Computed values

compound & symmetry & theory & remark & result \\
\hline
PtIn$_2$(110) [Fm$\bar{3}$m]/Cu$_2$SiS$_3$(010) [Cc] interface, coincidence cell 2 & - & r2SCAN+rVV10 & - & shortest distance across the interface 2.37 Å; interface dipole (ID) -0.491 eV \\
SnSb$_2$Te$_4$(0001) [R$\bar{3}$m]/SrO(100) [Fm$\bar{3}$m] junction & - & r2SCAN+rVV10 with HSE06 band edges & - & ΔE$_v$ (film relative to the substrate) 0.654 eV; ΔE$_c$ (film relative to the substrate) -3.90 eV \\
orthorhombic Hf$_2$BN & No. 63 & DFT (r2SCAN) & - & mass density 12.91 g cm⁻³; energy above the convex hull of competing phases 63 meV atom⁻¹; atomization energy per atom 7.27 eV/atom; DOS(E$_F$) 0.24 per eV per atom \\
Nb(110) [Im$\bar{3}$m]/MgPdF$_6$(01$\bar{1}$2) [R$\bar{3}$] interface & - & r2SCAN+rVV10 & this method failed a lab check: work of separation & work of separation 6.07 J/m2 \\
CuAlSe$_2$(110) [I$\bar{4}$2d]/CaF$_2$(110) [Fm$\bar{3}$m] interface & - & r2SCAN+rVV10 & - & work of separation 0.901 J/m2; shortest distance across the interface 1.75 Å; interface dipole (ID) 2.37 eV \\
Ta3VC4 & Pm-3m & DFT (PBEsol) & - & modulus of rigidity 229 GPa; Young's modulus of elasticity 559 GPa \\
Fm-3m LuS(100) on Pa-3 FeS2(100) & - & r2SCAN+rVV10 & this method failed a lab check: work of separation & work of separation 1.86 J/m2 \\
P63/mmc Zr2N2S(0001) on I41/amd ThSiO4(100) & - & r2SCAN+rVV10 with HSE06 band edges & - & ΔE$_v$ (film relative to the substrate) 2.66 eV; ΔE$_c$ (film relative to the substrate) -2.72 eV \\
TcCoIn & I4mm & DFT (r2SCAN) & - & E$_f$ 0.20 eV/atom \\
P-3m1 CaCd2Sb2(0001) on R-3 SbI3(0001) & - & r2SCAN+rVV10 with HSE06 band edges & - & ΔE$_v$ (film relative to the substrate) 2.19 eV; ΔE$_c$ (film relative to the substrate) 0.577 eV \\
In(110) [I4/mmm]/LaCuO$_3$(10$\bar{1}$4) [R$\bar{3}$c] interface, coincidence cell 4 & - & r2SCAN+rVV10 & - & work of separation 2.05 J/m2; shortest distance across the interface 2.08 Å; work function of the film minus that of the substrate -1.93 eV \\
film of Ag(100) [Fm$\bar{3}$m] on Sr$_3$Sn$_2$O$_7$(100) [Cmcm] & - & r2SCAN+rVV10 with HSE06 band edges & this method failed a lab check: a barrier's change between two metals on one substrate & electron barrier height 1.10 eV; hole barrier height 3.03 eV \\
Fm-3m CaF2(111) on P63/mmc GaSe(0001) & - & r2SCAN+rVV10 & - & work of separation 0.311 J/m2; shortest distance across the interface 3.36 Å; interface dipole (ID) 0.361 eV \\
CsBr(110) [Pm$\bar{3}$m]/TiS$_2$(0001) [P$\bar{3}$m1] junction & - & r2SCAN+rVV10 with HSE06 band edges & - & ΔE$_v$ (film relative to the substrate) -0.371 eV; ΔE$_c$ (film relative to the substrate) 4.58 eV \\
SrSn$_2$As$_2$(0001) [R$\bar{3}$m]/Cu(100) [Fm$\bar{3}$m] interface, coincidence cell 2 & - & r2SCAN+rVV10 & - & work of separation 1.32 J/m2; shortest distance across the interface 2.51 Å; work function of the film minus that of the substrate -0.819 eV \\
HfIr$_3$(100) [Pm$\bar{3}$m]/BaS(100) [Fm$\bar{3}$m] interface & - & r2SCAN+rVV10 & - & shortest distance across the interface 2.52 Å; interface dipole (ID) 2.97 eV \\
Au(111) [Fm$\bar{3}$m]/FeP$_2$(001) [Pnnm] interface & - & r2SCAN+rVV10 & this method failed a lab check: work of separation & work of separation 2.17 J/m2 \\
F-43m CdS(110) on F-43m GaAs(110) & - & r2SCAN+rVV10 & - & work of separation 1.43 J/m2; shortest distance across the interface 2.34 Å; interface dipole (ID) 0.0563 eV \\
orthorhombic Ag$_2$GeO$_3$ & No. 19 & DFT (r2SCAN) & - & net spin moment 0.00 μB per atom \\
orthorhombic ZnSiN$_2$ & - & hybrid DFT (HSE06) & - & min[E$_{CB2}$(k) − E$_{CB1}$(k)] for k near the CBM (HSE06, up to 5 eV) 1.90 eV \\
single-layer GaSe/Sc(0001) & - & r2SCAN+rVV10 with HSE06 band edges & the sheet didn't stay whole; this method failed a lab check: a barrier's change between two contacts, against spectra & electron barrier height 1.55 eV; hole barrier height 1.44 eV \\
Fm-3m SrTe(100) on I41/a ZrGeO4(001) & - & r2SCAN+rVV10 & - & work of separation 0.772 J/m2; shortest distance across the interface 2.67 Å; interface dipole (ID) -0.723 eV \\
MgF$_2$(110) [P4$_2$/mnm]/NiBr$_2$(0001) [R$\bar{3}$m] interface, coincidence cell 2 & - & r2SCAN+rVV10 & - & work of separation 0.220 J/m2; shortest distance across the interface 3.04 Å; interface dipole (ID) 0.0275 eV \\
Im-3m Nb(110) on C2/m Y2Si2O7(110) & - & r2SCAN+rVV10 & this method failed a lab check: work of separation & work of separation 1.40 J/m2 \\
Hf$_5$Si$_3$(0001) [P6$_3$/mcm]/TlInSe$_2$(100) [I4/mcm] interface & - & r2SCAN+rVV10 & this method failed a lab check: work of separation & work of separation 2.16 J/m2 \\
NaCl(110)/Tl(0001) interface & - & r2SCAN+rVV10 & this method failed a lab check: a work of adhesion's change between two substrates & work of separation 0.300 J/m2; metal–substrate work of adhesion W$_a$ (not exceeding 2σ_metal) 0.296 J/m2; Young contact angle θ$_Y$ 112 degrees \\
In(101) [I4/mmm]/ZnO(0001)A [P6$_3$mc] interface & - & r2SCAN+rVV10 & this method failed a lab check: work of separation & work of separation 1.55 J/m2 \\
I4/mmm In(001) on C2/m Nb2Se(100), fit 3 & - & r2SCAN+rVV10 & - & work of separation 1.37 J/m2; shortest distance across the interface 2.87 Å; work function of the film minus that of the substrate 0.0350 eV \\
Ag(110) [Fm$\bar{3}$m]/MgWO$_4$(110) [P2/c] interface, coincidence cell 3 & - & r2SCAN+rVV10 & this method failed a lab check: work of separation & work of separation 0.701 J/m2 \\
Ag(111) [Fm$\bar{3}$m]/K$_2$O(111) [Fm$\bar{3}$m] interface & - & r2SCAN+rVV10 & this method failed a lab check: work of separation & work of separation 0.483 J/m2 \\
BaO(100) [Fm$\bar{3}$m]/AlAs(110) [F$\bar{4}$3m] interface & - & r2SCAN+rVV10 & - & work of separation 0.976 J/m2; shortest distance across the interface 1.77 Å; interface dipole (ID) -3.07 eV \\
Gd$_2$BiO$_2$(103) [I4/mmm]/Y$_2$BiO$_2$(103) [I4/mmm] interface & - & r2SCAN+rVV10 & - & work of separation 2.00 J/m2; shortest distance across the interface 2.21 Å; work function of the film minus that of the substrate 0.168 eV \\